Computed values

[DFT (PBEsol)] N3 Ta1 Zr1 (100) in No. 62, 5.7 Å thick: surface energy = 1.27 J m⁻²
[r2SCAN meta-GGA] Ir1 Mg1 O4 (001) in No. 14, 7.5 Å thick: surface energy = 1.41 J m⁻²
[r2SCAN meta-GGA] Al1 Au2 Ba1 Ga1 (100) in No. 129, 9.2 Å thick: surface energy = 0.78 J m⁻²
[SCAN+rVV10] Al1 In1 S2 (100) in No. 140, 7.8 Å thick (remark: doubtful: it includes the strain energy of another functional's geometry): surface energy = 0.22 J m⁻²
[DFT (PBEsol)] Co2 Fe2 Mn3 (10-11) in No. 166, 10.5 Å thick (remark: doubtful): surface energy = 3.22 J m⁻²
[r2SCAN meta-GGA] Al2 Fe1 Pd1 (110) in No. 123, 8.3 Å thick (remark: doubtful: it includes the strain energy of another functional's geometry): surface energy = 1.86 J m⁻²
[PET-OMat-S (machine-learned potential)] Au2 Ge4 Y3 (010) in No. 12, 8.7 Å thick: surface energy = 0.87 J m⁻²
[mBEEF] Se1 Zn1 (11-20) in No. 160, 10.0 Å thick (remark: doubtful: it includes the strain energy of another functional's geometry): surface energy = 0.33 J m⁻²; vs experimental value: Se1 Zn1 (F-43m): surface energy = 0.6 J/m² ((110) face, fracture energy, fracture experiments)
[WC] Fe1 Ge1 Rh2 (100) in No. 139, 7.9 Å thick (remark: doubtful: it includes the strain energy of another functional's geometry): surface energy = 2.16 J m⁻²
[r2SCAN meta-GGA] Be1 Se2 Zn1 (100) in No. 31, 9.5 Å thick: surface energy = 0.45 J m⁻²
[HSE06 hybrid DFT] Co3Ag2Cu2 in I4mm, (100) surface, 5.3 Å film (remark: doubtful: it includes the strain energy of another functional's geometry): surface energy = 1.18 J m⁻²
[r2SCAN meta-GGA] RbMgMnCl6 in C2, (100) surface, 9.8 Å film: surface energy = 0.17 J m⁻²
[DFT (PBEsol)] Au2 Sb2 Sn1 (11-20) in No. 166, 8.2 Å thick: surface energy = 0.65 J m⁻²
[PET-OMat-S (machine-learned potential)] Ni3 P1 (001) in No. 63, 9.9 Å thick: surface energy = 1.95 J m⁻²
[r²SCAN+D3(BJ)-ATM] Sn4 Ti7 (10-11) in No. 166, 14.3 Å thick: surface energy = 1.94 J m⁻²
[HSE06 hybrid DFT] Cd3 Te4 Zn1 (010) in No. 26, 15.6 Å thick: surface energy = 0.23 J m⁻²
[HSEsol] Ir2 Mo1 (100) in No. 62, 4.8 Å thick (remark: doubtful: it includes the strain energy of another functional's geometry): surface energy = 3.41 J m⁻²
[DFT-LDA] Co1 Ge1 Sn1 (110) in No. 216, 18.7 Å thick (remark: doubtful: it includes the strain energy of another functional's geometry): surface energy = 1.24 J m⁻²
[DFT (PBEsol)] N3 Na1 (10-10) in No. 166, 10.5 Å thick: surface energy = 0.42 J m⁻²
[vdW-DF-cx] Au3 Cu1 In1 (100) in No. 59, 8.3 Å thick (remark: doubtful: it includes the strain energy of another functional's geometry): surface energy = 1.11 J m⁻²
[DFT (PBEsol)] Cu2 Ni1 (10-11) in No. 164, 10.2 Å thick: surface energy = 1.91 J m⁻²
[DFT (PBEsol)] Ti1 V2 (10-10) in No. 194, 13.0 Å thick: surface energy = 2.24 J m⁻²
[DFT (PBEsol)] Ag1 La1 Mg1 Y1 (110) in No. 99, 10.6 Å thick: surface energy = 0.99 J m⁻²
[MACE-MPA-0 (machine-learned potential)] Nb1 Pd1 Ta1 (100) in No. 129, 4.9 Å thick: surface energy = 2.39 J m⁻²
[HSE06 hybrid DFT] Fe7Si in I4/mmm, (100) surface, 7.9 Å film (remark: doubtful: it includes the strain energy of another functional's geometry): surface energy = 2.03 J m⁻²
[r2SCAN meta-GGA] Ag2B2SSe3 in C2, (100) surface, 4.5 Å film: surface energy = 0.63 J m⁻²
[BEEF-vdW] Pt2AgCu4 in R3m, (11-20) surface, 4.0 Å film (remark: doubtful: it includes the strain energy of another functional's geometry): surface energy = 1.49 J m⁻²
[PET-OMat-S (machine-learned potential)] Hf4 Pd1 Rh1 (100) in No. 65, 6.9 Å thick: surface energy = 1.68 J m⁻²
[PET-MAD-S 1.6 (machine-learned potential)] Mg1 P1 Sn1 (10-11) in No. 166, 7.6 Å thick: surface energy = 0.67 J m⁻²
[r2SCAN meta-GGA] Ga2 Ni5 Pt2 (001) in No. 12, 11.0 Å thick: surface energy = 1.71 J m⁻²
[DFT (PBEsol)] Ag1 Au1 (001) in No. 74, 14.2 Å thick: surface energy = 1.16 J m⁻²
[PET-OMAD-S (machine-learned potential)] La2AgCu in P4/mmm, (110) surface, 13.1 Å film: surface energy = 0.73 J m⁻²